{"compound": "InBiTe2", "space_group": "#160", "method": "DFT-HSE06", "ε_∞": 26.0, "optical refractive index": 5.09, "n_max − n_min": 0.533, "electronic zero-frequency reflectivity R(0)": 0.451, "electronic polarizability [Å³ per formula unit]": 29.1}
{"compound": "Cu2In2Te3S", "space_group": "C2", "method": "r2SCAN+rVV10", "upper limit of the phonon spectrum [cm-1]": 297, "highest LO phonon frequency at Γ [cm-1]": 297, "centroid of the phonon DOS [cm-1]": 134, "Debye temperature Θ_D based on the mean phonon frequency ⟨ω⟩ [K]": 258, "largest phonon band gap [cm-1]": 87, "vibrational zero-point energy [meV/atom]": 25.0}
{"compound": "Na2PtO2", "space_group": "Immm", "system": "at 600 K", "method": "DFT-r2SCAN", "lattice thermal conductivity along the a axis [W/(m K)]": 20, "κ_ph ∥ b [W/(m K)]": 4.4, "lattice thermal conductivity along the c axis [W/(m K)]": 3.1}
{"compound": "LiMnO4", "space_group": "Cmcm", "method": "DFT-r2SCAN", "mean Li on-site force constant [N/m]": 37, "mean Mn on-site force constant [N/m]": 1128, "mean O on-site force constant [N/m]": 288}